With HSEsol, we obtain for the (100) surface of LiSrBi (space group Pnma) (16.2 Å film) (remark: doubtful: the cells may differ in a second way, such as a distortion that only some of them made, so their differences needn't come from the stated change) a theoretical smallest direct gap of 0.912 eV.
With HSE06, we obtain for the (110) facet of monoclinic CsPdBr<sub>3</sub> (cesium palladium bromide) (space group C2/c) (t<sub>film</sub> = 6.3 Å) a theoretical smallest direct gap of 2.442 eV.